Task: estimate the r2SCAN with HSE06 band edges result for N incorporated on the O sublattice ($\mathrm{N_{O}}$) in AgBi$_3$O$_2$(PO$_4$)$_2$ (P1) (site 1a at 0.21 0.51 0.73, in equilibrium with the phases into which the crystal would decompose) (remark: further charges may be stable).
Answer: formation energy at the VBM for charge state 0 4.69 eV and formation energy at the VBM for charge state -1 5.91 eV

Q: What does HSE06 give for He hopping between interstitial positions in wurtzite AlN (P6$_3$mc) (neutral charge state)?
A: The barrier to migration in the [0 0 1] direction is 1.74 eV.

Q: What does r²SCAN give for the (110) surface of Cr$_2$Al (I4/mmm) (outermost layer Cr$_2$Al, subsurface Cr$_2$Al)?
A: The local moment on the chromium atoms nearest the surface is 3.08 μ_B.

Task: estimate the r²SCAN result for the (10-11) surface of Dy$_2$Co$_7$B$_3$ (P6/mmm) (outermost layer B (out of CoB), subsurface 3 Co and, on the other side, outermost layer Co (out of CoB), subsurface Dy).
Answer: avg. surface energy γ$_s$ 2.46 J m-2 and average of the principal surface stresses (mean of both faces, tension positive) 1.1 N/m

Q: What does r2SCAN+rVV10 with HSE06 band edges give for Nb vacancy in NbI4 (Cmc21) (remark: further charges may be stable)?
A: The zero-phonon energy for electron capture at a centre of charge +1 is 0.65 eV, the structural relaxation energy after a defect of charge +1 captures an electron is 0.29 eV, the ⟨ħω⟩ (e⁻ capture, initial q = +1) is 9 meV, the classical barrier height E$_b$ for radiationless electron capture at defect charge +1 is 0.12 eV, the PL peak position for radiative electron capture by the +1 charge state is 0.37 eV and the free-to-bound emission linewidth at room temperature (electron capture in charge state +1) is 0.29 eV.

Task: estimate the r2SCAN+rVV10 result for BaLaIr (R-3m).
Answer: closest La–Ir contact distance 2.82 Å and closest Ba–Ir contact distance 3.10 Å

Task: estimate the r²SCAN result for the (010) surface of Li$_2$Sm$_2$Ge$_3$ (Cmcm) (outermost layer half a layer of Sm, subsurface 2 Li and, on the other side, outermost layer half a layer of Sm, subsurface 2 Ge).
Answer: avg. surface energy γ$_s$ 1.13 J m-2 and average of the principal surface stresses (mean of both faces, tension positive) 0.8 N/m

Q: What does DD-RSH-CAM give for Br on Te's site in TiGeTe6 (C2/m) (site 4i at 0.35 0 0.98)?
A: The (+/0) charge transition level above the VBM is 0.52 eV and the (+/0) charge transition level below the CBM is 0.00 eV.

Task: estimate the HSE06 result for the (101) surface of RbAuO (I4/mmm) (outermost layer half a layer of Rb, subsurface O, from the bulk band edges).
Answer: IP 3.46 eV

Task: estimate the PBE0 result for the P-H pair ($\mathrm{P_{Si}}$–$\mathrm{H_{i}}$) in zircon-type HfSiO$_4$ (remark: some electrons of P_Si–H_i(-4) may be the host's own; the host may rearrange around P_Si–H_i(-6); some electrons of P_Si–H_i(-6) may be the host's own; P_Si–H_i(-6) may not be converged).
Answer: (4-/6-) charge transition level above the VBM 7.30 eV

Q: What does r²SCAN give for the (101) surface of BaF$_4$ (P2$_1$/m) (outermost layer 0.5 F (out of 2 F), subsurface 1.5 F (out of 2 F) and Ba, from the bulk band edges)?
A: The CBM depth below vacuum is 6.24 eV.

Task: estimate the r2SCAN+rVV10 result for the (010) surface of InTeS (P21/c) (ending in InTe over 2 S).
Answer: isotropic part of the surface stress tensor (positive for tension) 0.3 N/m

Task: estimate the r2SCAN+rVV10 with HSE06 band edges result for Sm incorporated on the Hg sublattice ($\mathrm{Sm_{Hg}}$) in HgCdS$_2$ (Pmn2$_1$) (remark: 4f levels left out).
Answer: (+/0) charge transition level above the VBM 1.23 eV and (+/0) charge transition level below the CBM 0.01 eV

Q: What does PBE0 give for the C-N pair ($\mathrm{C_{O}}$–$\mathrm{N_{O}}$) in alpha-quartz SiO$_2$ (P3$_2$21)?
A: The (+/0) charge transition level above the VBM is 3.86 eV.

Q: What does r2SCAN+rVV10 give for the (10-1) surface of Na3HoCl6 (P21/c) (ending in Cl over Cl, from the bulk band edges) (remark: 4f levels left out)?
A: The CBM depth below vacuum is 2.31 eV.

Q: What does r²SCAN give for the (001) surface of monoclinic AlNbO$_4$ (outermost layer 2 O, subsurface Al, from the bulk band edges)?
A: The CBM depth below vacuum is 3.53 eV.

Q: What does r2SCAN+rVV10 give for a random alloy of SnS0.9Te0.1 (Pnma)?
A: The average volume per atom is 25.5 A^3/atom.

Q: What does r2SCAN with HSE06 band edges give for C incorporated on the O sublattice ($\mathrm{C_{O}}$) in Ba$_3$Te$_2$O$_9$ (P6$_3$/mmc) (site 6h at 0.86 0.71 0.25)?
A: The number of unpaired electrons in the +4 charge state is 0.00, the number of unpaired electrons in the +2 charge state is 0.00, the number of unpaired electrons in the +1 charge state is 1 and the number of unpaired electrons in the 0 charge state is 0.00.

Q: What does r2SCAN+U give for a random mixed crystal of Ni$_{2.667}$Zn$_{0.333}$V$_2$O$_8$ (Cmce)?
A: The average volume per atom is 10.7 A^3/atom.

Task: estimate the r²SCAN result for the (001) surface of LaRhAl6 (P4/mmm) (ending in half a plane of La over Al).
Answer: WF 3.26 eV

Q: What does r²SCAN give for the (001) surface of ScTa$_4$B$_6$ (Cmmm) (outermost layer Ta$_2$B$_4$, subsurface ScTa$_2$B$_2$ and, on the other side, outermost layer ScTa$_2$B$_2$, subsurface Ta$_2$B$_4$)?
A: The avg. surface energy γ$_s$ is 4.24 J m-2 and the average of the principal surface stresses (mean of both faces, tension positive) is 2.0 N/m.

Q: What does r²SCAN give for the (110) surface of SrPdGa$_3$ (Cmcm) (outermost layer Pd, subsurface Sr)?
A: The specific surface energy is 0.96 J m-2.

Q: What does HSE06 give for the N-O pair ($\mathrm{N_{P}}$–$\mathrm{O_{P}}$) in cubic InP (F-43m)?
A: The total magnetic moment in charge state +1 is 0 μ_B, the total magnetic moment in charge state 0 is 1 μ_B and the total magnetic moment in charge state -1 is 0 μ_B.

Task: estimate the r2SCAN+rVV10 result for the (011) surface of InSbS$_4$ (P2/m) (outermost layer half a layer of Sb, subsurface 2 S, from the bulk band edges).
Answer: IP 5.84 eV

Task: estimate the r²SCAN result for the (14-50) surface of Sc$_6$VO$_{12}$ (R-3) (outermost layer 2 O, subsurface Sc$_6$VO$_8$).
Answer: specific surface energy 1.01 J m-2

Task: estimate the r2SCAN with HSE06 band edges result for N incorporated on the O sublattice ($\mathrm{N_{O}}$) in delafossite CuRhO$_2$ (in the growth that favours it most) (remark: further charges may be stable).
Answer: formation energy with the Fermi level at midgap 1.91 eV

Q: What does r2SCAN with HSE06 band edges give for F incorporated on the S sublattice ($\mathrm{F_{S}}$) in RhSnS (P2$_1$/c) (in the growth that favours it most) (remark: further charges may be stable)?
A: The formation energy at the VBM for charge state +1 is 2.06 eV, the formation energy at the VBM for charge state 0 is 1.67 eV and the formation energy at the VBM for charge state -1 is 1.88 eV.

Task: estimate the r²SCAN result for Sr$_3$CuRhO$_6$ (C2/c).
Answer: energy above the convex hull 0.0 meV atom⁻¹, cohesive energy E$_c$ 5.02 eV atom⁻¹ and density 5.82 g/cm3

Task: estimate the r²SCAN result for the (10-11) surface of MoNiP$_8$ (P-31c) (outermost layer 3 P, subsurface P).
Answer: WF 5.15 eV

Q: What does r2SCAN+rVV10 with HSE06 band edges give for Zr incorporated on the La sublattice ($\mathrm{Zr_{La}}$) in BaLaAuTeSe$_2$ (Cmcm) (remark: further charges may be stable)?
A: The 300 K emission peak width (FWHM) for capture of a VBM hole by the 0 charge state is 0.29 eV.

Task: estimate the r²SCAN result for the (001) surface of Hf$_5$TiN$_6$ (C2/m) (outermost layer half a layer of Hf, subsurface 3 N).
Answer: WF 4.20 eV

Task: estimate the r²SCAN result for the (10-10) surface of Sc$_2$Fe$_3$Al (P6$_3$/mmc) (outermost layer Sc$_2$Fe, subsurface 2 Fe).
Answer: specific surface energy 1.87 J m-2